Simulation summary

SCAN predicts that Ti2CSi MAX phase (remark: doubtful) has an average DOS within approximately ±0.2 eV of the Fermi level of 0.374 states/eV per atom. PBEsol predicts that intermetallic MgNbZn2 in Fm-3m, No. 225 has an average DOS within approximately ±0.2 eV of the Fermi level of 0.971 states/eV per atom, a ⟨vF⟩ of 2.839 10⁵ m/s, an arithmetic mean of the Voigt and Reuss shear moduli of 26.83 GPa, a VRH Young's modulus of 74.26 GPa, a C11 of 113.6 GPa and a C12 of 103.0 GPa. PBEsol gives intermetallic Ag3Zn5 in Cmmm, No. 65 an average DOS within approximately ±0.2 eV of the Fermi level of 0.250 states/eV per atom. PBEsol predicts that intermetallic Mg2LaPd2 in I4/mmm, No. 139 has an average DOS within approximately ±0.2 eV of the Fermi level of 0.468 states/eV per atom, an arithmetic mean of the Voigt and Reuss shear moduli of 19.21 GPa, a VRH Young's modulus of 53.15 GPa, a C11 of 94.82 GPa, a C12 of 63.45 GPa and a C13 of 63.09 GPa. AM05 gives TaNbWSi6 in P2 an average DOS within approximately ±0.2 eV of the Fermi level of 0.313 states/eV per atom. BEEF-vdW predicts that SnPb3Ge4 (tin lead germanide) in P3m1, No. 156 has an average DOS within approximately ±0.2 eV of the Fermi level of 0.306 states/eV per atom. r²SCAN gives HfPdNi2Ge2 (hafnium palladium nickel germanide) in P4mm, No. 99 an average DOS within approximately ±0.2 eV of the Fermi level of 0.970 states/eV per atom, a Drude plasma energy ħω_p averaged over directions of 3.522 eV, a Drude plasma frequency for light polarized in the basal plane of 3.837 eV, a ρ0λ averaged over transport directions of 11.36 10⁻¹⁶ Ω m², a bulk resistivity × MFP, basal plane of 9.822 10⁻¹⁶ Ω m² and a ρλ figure of merit for c-axis transport of 16.54 10⁻¹⁶ Ω m². HISS gives ScPdCuGe2 in I-4m2 an average DOS within approximately ±0.2 eV of the Fermi level of 0.256 states/eV per atom. LDA gives TiPtS4 in P-3m1 an average DOS within approximately ±0.2 eV of the Fermi level of 0.249 states/eV per atom. r²SCAN gives CoSe (cobalt monoselenide) in P6_3/mmc, No. 194 an average DOS within approximately ±0.2 eV of the Fermi level of 0.729 states/eV per atom, a Drude plasma energy ħω_p averaged over directions of 4.628 eV, a Drude plasma frequency for light polarized in the basal plane of 3.780 eV, a c-axis Drude plasma frequency of 5.973 eV, a ρ0λ averaged over transport directions of 9.763 10⁻¹⁶ Ω m² and a bulk resistivity × MFP, basal plane of 14.03 10⁻¹⁶ Ω m². r2SCAN+rVV10 gives Zr3AgZn2 in P4/mmm (-0.8% biaxial strain in the (001) plane) an average DOS within approximately ±0.2 eV of the Fermi level of 0.568 states/eV per atom, a strain energy of 0.456 meV per atom and a mean in-plane stress σ∥ (positive = tensile) of -0.547 GPa. optB88-vdW predicts that InSe (indium(II) selenide) in I4/mmm, No. 139 has an average DOS within approximately ±0.2 eV of the Fermi level of 0.295 states/eV per atom and a ⟨vF⟩ of 3.694 10⁵ m/s. PBEsol gives Nb2Pt in I4/mcm (+1.6% biaxial strain in the (001) plane, other dimensions held) an average DOS within approximately ±0.2 eV of the Fermi level of 0.955 states/eV per atom, a strain energy of 14.00 meV per atom and a mean in-plane stress σ∥ (positive = tensile) of 7.847 GPa. BLYP predicts that CaYIr2 in P4/mmm has an average DOS within approximately ±0.2 eV of the Fermi level of 0.517 states/eV per atom. PBEsol gives intermetallic Ba2AgCu in R3m, No. 160 an average DOS within approximately ±0.2 eV of the Fermi level of 0.678 states/eV per atom and a ⟨vF⟩ of 3.678 10⁵ m/s. rev-vdW-DF2 predicts that W2TaS2Se4 in P3m1, No. 156 has an average DOS within approximately ±0.2 eV of the Fermi level of 0.464 states/eV per atom. LDA gives Cu2GeS3 in Imm2 (+2.4% uniaxial strain along [001]) an average DOS within approximately ±0.2 eV of the Fermi level of 0.081 states/eV per atom, a strain energy of 1.938 meV per atom and a tension-positive uniaxial stress of 1.540 GPa. r2SCAN+rVV10 predicts that ScNiCu in Imma has an average DOS within approximately ±0.2 eV of the Fermi level of 0.561 states/eV per atom. WC gives intermetallic BaYPd2Al4 in Amm2, No. 38 an average DOS within approximately ±0.2 eV of the Fermi level of 0.571 states/eV per atom. PBEsol predicts that intermetallic AuAg3 in I4/mmm, No. 139 has an average DOS within approximately ±0.2 eV of the Fermi level of 0.267 states/eV per atom, a ⟨vF⟩ of 12.88 10⁵ m/s, a Drude plasma energy ħω_p averaged over directions of 8.409 eV, a Drude plasma frequency for light polarized in the basal plane of 8.335 eV, a c-axis Drude plasma frequency of 8.556 eV and a ρ0λ averaged over transport directions of 9.230 10⁻¹⁶ Ω m². HSE06 gives intermetallic VCr2 in Fd-3m, No. 227 an average DOS within approximately ±0.2 eV of the Fermi level of 0.662 states/eV per atom. HISS predicts that inverse Heusler CoMn2Si has an average DOS within approximately ±0.2 eV of the Fermi level of 0.127 states/eV per atom, a spin polarisation of the electronic states near the Fermi level of 87.11 % and a largest atomic spin magnetic moment of 3.996 Bohr magnetons. WC gives intermetallic Ti2PdIn in P4/mmm, No. 123 an average DOS within approximately ±0.2 eV of the Fermi level of 1.068 states/eV per atom and a ⟨vF⟩ of 3.454 10⁵ m/s. HISS gives intermetallic Y2Rh2In in Immm, No. 71 an average DOS within approximately ±0.2 eV of the Fermi level of 0.444 states/eV per atom.